Simulation summary

With r2SCAN, we obtain for V_O–V_O in wurtzite BeO (P6₃mc) (charge +2, atom: Be with 3 O at 1.59 to 2.06 Å and 1 Be at 2.25 Å, 1.4 Å from the defect) (remark: the vacancy's electrons may be shared out unevenly) a net Bader charge on Be in the ground state of 0.37 e and a defect-induced change in the Bader charge on beryllium of -1.35 e.